First-principles data

Compound	Space group	Functional	Electron band mass [m₀]
triclinic C22H16Cl4CuS18	P-1	r2SCAN+rVV10	10.00
NaCmSe2	R-3m	r2SCAN+rVV10	0.63
Li2(NH3)8Te2	P-1	r2SCAN+rVV10	1.40
orthorhombic Sr2Mn2O5	Cmmm	r2SCAN+U	1.50
orthorhombic PuClF2	Cmcm	DFT-r2SCAN	16.00
monoclinic RbPuO(PO4)	C2/c	DFT-r2SCAN	4.10
orthorhombic Lu(OH)2Br	Pnma	r2SCAN+rVV10	1.10
monoclinic GdCu2O4	C2/c	DFT-r2SCAN	1.10
orthorhombic CsNaP3	Fmmm	r2SCAN+rVV10	0.47
tetragonal Ca4BiPO	I4mm	DFT-r2SCAN	0.32
trigonal BaInBi	P3m1	r2SCAN+rVV10	0.23
tetragonal BiOSe	I4/mmm	DFT-r2SCAN	0.30
triclinic C13H9N5O2	P-1	r2SCAN+rVV10	5.30
triclinic C12H14N2O4Zn	P-1	r2SCAN+rVV10	6.00
BaSr2CaTe4	P2/m	r2SCAN+rVV10	0.38
orthorhombic MnSc2UO8	Cmmm	r2SCAN+U	2.20
orthorhombic La2TaO4Cl3	Pmmn	DFT-r2SCAN	1.60
Ba4P2Se	I41/amd	r2SCAN+rVV10	0.43
orthorhombic PaI2Br	Imm2	r2SCAN+rVV10	1.90
rhombohedral RbNa6BiO6	R-3m	DFT-r2SCAN	0.39
Tl3U2PuTe6	C2/m	r2SCAN+rVV10	2.60
trigonal Cs2LiRhI6	P-3m1	r2SCAN+rVV10	0.97
orthorhombic BiMoO4	Pnc2	r2SCAN+U	1.40
monoclinic CaEuBr4	P2/m	r2SCAN+rVV10	0.73
tetragonal Fr2TlZrOF5	I4mm	DFT-r2SCAN	0.83
hungchaoite (MgB4O5(OH)4·7H2O)	-	r2SCAN+rVV10	0.58
LiBH2	Cm	DFT-r2SCAN	0.52
monoclinic C6H2N14O4	P21/c	r2SCAN+rVV10	8.30
triclinic CuPuF6	P-1	DFT-r2SCAN	15.00
Y[B(OH)4](SO4)·2H2O	P-1	r2SCAN+rVV10	0.60
orthorhombic Ba3InSb3	Pnma	r2SCAN+rVV10	0.31
C7H6N6O6	P-1	r2SCAN+rVV10	9.70